Simulation summary

compound	symmetry	system	theory	result
Sc6Zr2N	C2/c	(100) surface, ending in Sc3Zr over N	r2SCAN	outward displacement of the outermost Zr atoms relative to the slab centre -0.12 angstrom; outward displacement of the outermost Sc atoms relative to the slab centre -0.02 angstrom
MgB	R-3m	(01-12)-oriented surface, outermost layer Mg, subsurface B	r2SCAN	outward displacement of the outermost Mg atoms relative to the slab centre 0.35 angstrom
Sc2Fe3Si5	P4/mnc	(101)-oriented surface, outermost layer ScSi, subsurface Si	r2SCAN	outward displacement of the outermost Si atoms relative to the slab centre -0.02 angstrom; outward displacement of the outermost Sc atoms relative to the slab centre -0.21 angstrom
Rb2ZrMo3O12	C2/c	(100) surface, ending in O over O and Rb	r2SCAN	outward displacement of the outermost O atoms relative to the slab centre -0.05 angstrom
MgHg2S3	Imm2	(110)-oriented surface, outermost layer half a layer of Mg, subsurface S	r²SCAN+rVV10	outward displacement of the outermost Mg atoms relative to the slab centre -1.70 angstrom
bcc Fe	Im-3m	(100)-oriented surface, outermost layer Fe, subsurface Fe	r2SCAN	outward displacement of the outermost Fe atoms relative to the slab centre -0.06 angstrom
LaNiGe2	Cmcm	(010)-oriented surface, outermost layer Ge, subsurface La	r2SCAN	outward displacement of the outermost Ge atoms relative to the slab centre -0.16 angstrom
Ca3Zn	Cmcm	(100) surface, ending in Ca3Zn over Ca3Zn	r2SCAN	outward displacement of the outermost Ca atoms relative to the slab centre -0.04 angstrom; outward displacement of the outermost Zn atoms relative to the slab centre -0.21 angstrom
Nb5AlSn2	I4/mcm	(100)-oriented surface, outermost layer Nb, subsurface Sn	r2SCAN	outward displacement of the outermost Nb atoms relative to the slab centre -0.41 angstrom
BaMgF4	Cmc21	(010)-oriented surface, outermost layer F, subsurface F and Ba	r2SCAN	outward displacement of the outermost F atoms relative to the slab centre -0.08 angstrom
Y6In2N	Fm-3m	(111) surface, ending in Y3In over N	r2SCAN	outward displacement of the outermost Y atoms relative to the slab centre 0.04 angstrom; outward displacement of the outermost In atoms relative to the slab centre -0.11 angstrom
Mg3MnO2(BO3)2	C2/m	(11-1) surface, ending in O over O and O	r²SCAN+U	outward displacement of the outermost O atoms relative to the slab centre 0.02 angstrom
BaPdTe	P63/mmc	(10-12)-oriented surface, outermost layer PdTe, subsurface 2 Ba	r²SCAN+rVV10	outward displacement of the outermost Pd atoms relative to the slab centre -0.43 angstrom; outward displacement of the outermost Te atoms relative to the slab centre -0.01 angstrom
YScO3	R-3	(0001)-oriented surface, outermost layer Y, subsurface 3 O	r2SCAN	outward displacement of the outermost Y atoms relative to the slab centre -0.34 angstrom
1T-SnSe2	P-3m1	(10-13)-oriented surface, outermost layer Se, subsurface Se, Sn and Se	r²SCAN+rVV10	outward displacement of the outermost Se atoms relative to the slab centre -0.44 angstrom
Ba2VSe4	P21/m	(10-1)-oriented surface, outermost layer Ba, subsurface Se	r²SCAN+rVV10	outward displacement of the outermost Ba atoms relative to the slab centre -0.19 angstrom
Mg3ReH7	P63/mmc	(11-20)-oriented surface, outermost layer half a layer of H, subsurface Mg3ReH3	r2SCAN	outward displacement of the outermost H atoms relative to the slab centre 0.05 angstrom
Sc4O5	I4/m	(001) surface, ending in Sc4O5 over Sc4O5	r2SCAN	outward displacement of the outermost Sc atoms relative to the slab centre -0.06 angstrom
Er5Ge3C	P63/mcm	(10-11)-oriented surface, outermost layer half a layer of C, subsurface Er	r2SCAN	outward displacement of the outermost C atoms relative to the slab centre -1.00 angstrom
K3LiP2O7	C2221	(010)-oriented surface, outermost layer Li, subsurface half a layer of K and 2 O	r2SCAN	outward displacement of the outermost Li atoms relative to the slab centre -0.51 angstrom
Th2Ag	I4/mcm	(211)-oriented surface, outermost layer Ag, subsurface Th	r2SCAN	outward displacement of the outermost Ag atoms relative to the slab centre 0.00 angstrom
Sr2CoSbO6	C2/m	(001)-oriented surface, outermost layer half a layer of Co, subsurface O	r²SCAN+U	outward displacement of the outermost Co atoms relative to the slab centre -0.66 angstrom
quartz-type BAsO4	P3121	(10-10) surface, ending in O over half a plane of O, B (out of BAs), As (out of BAs), half a plane of O, O and O	r2SCAN	outward displacement of the outermost O atoms relative to the slab centre 0.38 angstrom
Ni(O2)2F2	Pca21	(010)-oriented surface, outermost layer half a layer of O, subsurface O, F, Ni, O, OF, OF, O, Ni, F, O, 2 O and O	r²SCAN+rVV10	outward displacement of the outermost O atoms relative to the slab centre 0.83 angstrom
Hf2CuGe4	Cmcm	(001)-oriented surface, outermost layer Hf2CuGe4, subsurface Hf2CuGe4	r2SCAN	outward displacement of the outermost Hf atoms relative to the slab centre -0.16 angstrom; outward displacement of the outermost Cu atoms relative to the slab centre -0.09 angstrom
RbF·H2O	Pnma	(101)-oriented surface, outermost layer RbO2, subsurface 2 H	r2SCAN	outward displacement of the outermost Rb atoms relative to the slab centre -0.10 angstrom
TmCoGa5	P4/mmm	(112) surface, ending in 2 Ga over TmCoGa	r2SCAN	outward displacement of the outermost Ga atoms relative to the slab centre 0.12 angstrom
ZrIrSi	Pnma	(001)-oriented surface, outermost layer Ir, subsurface Si	r2SCAN	outward displacement of the outermost Ir atoms relative to the slab centre -0.32 angstrom
Pd5AlSi	P4/mmm	(100)-oriented surface, outermost layer half a layer of Pd2Al, subsurface Pd3Si	r2SCAN	outward displacement of the outermost Pd atoms relative to the slab centre -0.10 angstrom; outward displacement of the outermost Al atoms relative to the slab centre -0.44 angstrom
Ag2FeSnSe4	Pmn21	(010)-oriented surface, outermost layer 2 Se, subsurface 2 Ag	r²SCAN+rVV10	outward displacement of the outermost Se atoms relative to the slab centre 0.15 angstrom
kyanite (Al2SiO5)	P-1	(010)-oriented surface, outermost layer Al2O4, subsurface AlSi2O4	r2SCAN	outward displacement of the outermost O atoms relative to the slab centre -0.01 angstrom; outward displacement of the outermost Al atoms relative to the slab centre -0.36 angstrom
CaMn4Si5O15	P-1	(1-11) surface, ending in O over Mn (out of MnSiO2), O (out of MnO), Mn (out of MnO), SiO2 (out of MnSiO2), O and O	r²SCAN+U	outward displacement of the outermost O atoms relative to the slab centre -0.12 angstrom